Simulation summary

Within r2SCAN+U, CuNi2PtO5 (C2/m) is found to have an enthalpy of formation of -0.91 eV per atom.
ordered Ba0.2Ca0.8Te (I4/mmm, #139) was studied in r2SCAN+rVV10, where its enthalpy of formation equals -1.91 eV per atom.
BaNi2Fe2N4 (P-1) was studied in r2SCAN, where its enthalpy of formation equals -0.23 eV per atom.
Within r2SCAN+rVV10, YAu3O6 (C2/c, #15) is found to have an enthalpy of formation of -1.16 eV per atom.
CuGaSn2O6 (C2/m, #12) (no spin) was studied in r2SCAN+rVV10, where its enthalpy of formation equals -1.74 eV per atom.
Ba4Nb4O11 (P4/mmm) was studied in r2SCAN, where its enthalpy of formation equals -2.94 eV per atom.
Within r2SCAN, HfIr3B2 (P6/mmm) is found to have an enthalpy of formation of -0.59 eV per atom.
Within r2SCAN, Sr7LaSc2V6O24 (C2/m, #12) is found to have an enthalpy of formation of -3.18 eV per atom.